Formula  Space group  System  observed  Functional  Remark  Result
monoclinic C4H3OsO4P  Cc  -  -  r²SCAN+D3(BJ)  doubtful  hole mass (harmonic mean over directions) 7.380 m_e
orthorhombic Al2NbVO8  Pmma  -  -  r2SCAN  -  hole mass (harmonic mean over directions) 1.596 m_e
trigonal K2PtC6N6  P-31m  -  -  r2SCAN  -  hole mass (harmonic mean over directions) 4.246 m_e; shear modulus (Hill average) 3.95 GPa; Young's modulus (Hill average) 10.95 GPa; elastic constant C11 17.00 GPa; elastic constant C12 14.17 GPa
monoclinic NaLiV2Se3S  C2/m  +3% biaxial strain in the (001) plane, other dimensions held  -  r²SCAN+D3(BJ)  -  hole mass (harmonic mean over directions) 1.246 m_e; energy relative to the unstrained cell 15.90 meV/atom; mean in-plane stress, positive in tension 4.672 GPa
triclinic C6Al2Cl10N2Te4  P-1  -  -  r²SCAN+D3(BJ)  -  hole mass (harmonic mean over directions) 2.128 m_e
orthorhombic GeH3Cl  Cmc21  at 1 GPa  -  HSE06+D3  doubtful  hole mass (harmonic mean over directions) 1.276 m_e
KAsO3  Immm  -  -  r2SCAN  doubtful  hole mass (harmonic mean over directions) 2.806 m_e
orthorhombic InAl5P6  C222  -0.75% biaxial strain in the (001) plane  -  PBEsol  -  hole mass (harmonic mean over directions) 0.343 m_e; energy relative to the unstrained cell 0.913 meV/atom; mean in-plane stress, positive in tension -0.910 GPa
hexagonal YLiO2  P63/mmc  -  -  AM05  -  hole mass (harmonic mean over directions) 1.308 m_e
trigonal W3Se2Te4  P3m1  +0.8% uniaxial strain along [1-100]  -  r²SCAN+rVV10  -  hole mass (harmonic mean over directions) 0.622 m_e; energy relative to the unstrained cell 0.681 meV/atom; uniaxial stress, positive in tension 1.156 GPa
triclinic C6H4BrNO2  P1  at 2 GPa  -  r²SCAN+D3(BJ)  doubtful  hole mass (harmonic mean over directions) 2.240 m_e
RbYIn2Br6  R3  -  -  HLE17  -  hole mass (harmonic mean over directions) 1.611 m_e
rhombohedral Al4P3As  R3m  -  -  PBEsol  -  hole mass (harmonic mean over directions) 0.337 m_e; shear modulus (Hill average) 44.08 GPa; Young's modulus (Hill average) 112.3 GPa; elastic constant C11 150.4 GPa; elastic constant C12 53.95 GPa
rhombohedral SrLa2PbO6  R-3  -  -  LAK  -  hole mass (harmonic mean over directions) 1.200 m_e
tetragonal Tl2VSCl5  I4mm  on the lattice of Tl2TaSCl5  -  PBEsol  -  hole mass (harmonic mean over directions) 0.702 m_e
Be2SSe  I-42d  -3% biaxial strain in the (100) plane  -  TASK  -  hole mass (harmonic mean over directions) 0.478 m_e
orthorhombic In2Ga2As3Sb  Fmm2  -  -  HSE03  doubtful: the gap is so narrow that the bands may be inverted  hole mass (harmonic mean over directions) 0.050 m_e
MgCdGe2O4  Pmm2  -  -  rev-vdW-DF2  -  hole mass (harmonic mean over directions) 1.290 m_e; median energy of the optical transitions 2.317 eV
monoclinic As2O3  P21/m  -  -  rev-vdW-DF2  doubtful  hole mass (harmonic mean over directions) 2.763 m_e
trigonal Fr3HBr2  P-3m1  -  -  PBEsol  doubtful  hole mass (harmonic mean over directions) 5.345 m_e
monoclinic GeTiO4  C2  -  -  LDA  doubtful  hole mass (harmonic mean over directions) 2.748 m_e
cubic CuAlF4  P-43m  at 6 GPa  -  PBEsol  doubtful  hole mass (harmonic mean over directions) 7.276 m_e
rhombohedral Ba4CaTe5  R-3m  -  -  PBEsol  -  hole mass (harmonic mean over directions) 0.415 m_e
rock salt BaO  Fm-3m  +1.5% shear strain between [001] and [110]  -  sX-LDA  doubtful  hole mass (harmonic mean over directions) 0.905 m_e
Ba2TiO2S2  P21/m  -  -  PBEsol  doubtful  hole mass (harmonic mean over directions) 1.684 m_e
C10H10F6ClN2P  C2/m  +1.5% shear strain between [100] and [010]  -  rVV10  doubtful  hole mass (harmonic mean over directions) 6.352 m_e
tetragonal Ba3GeS4  P4/mmm  on the lattice of Ba3SnS4  -  PBEsol  -  hole mass (harmonic mean over directions) 0.383 m_e
monoclinic Ca2BiNbO6  C2/m  -3% uniaxial strain along [010]  -  PBEsol  -  hole mass (harmonic mean over directions) 0.531 m_e; energy relative to the unstrained cell 6.285 meV/atom; uniaxial stress, positive in tension -4.651 GPa
rhombohedral Bi2Se3  R-3  -  Bi2Se3 (R-3m): hole mass = 0.125 m_e  r2SCAN  doubtful  hole mass (harmonic mean over directions) 0.234 m_e
rhombohedral PbLaBiZrO6  R3  -  -  mBJ  doubtful  hole mass (harmonic mean over directions) 2.886 m_e
trigonal MgGeZn4O6  P3  on the lattice of MgCdZn4O6  -  r2SCAN  doubtful: a control may not isolate what it is meant to, or may not be quite as described  hole mass (harmonic mean over directions) 1.877 m_e
pyrite-type SnO2  -  +2.25% shear strain between [110] and [001]  -  HSE06  doubtful  hole mass (harmonic mean over directions) 1.842 m_e